First-principles data

Within r2SCAN+D3(BJ)-ATM, cesium incorporated on the radium sublattice (Cs(Ra)) in O6OsRa2Y [#225] (1 in 8) (remark: not the ground state) is found to have a substitution energy of 3.33 eV.